Calculated properties

- reaction Ru(cod)* + O* → Ru(cyclo[CCH2CH2CHCHCH2CH2CH])* + OH* on Ru(0001), cod: 1,5-cyclooctadiene: RPBE//rev-vdW-DF2 E_a relative to separately adsorbed reactants 1.29 eV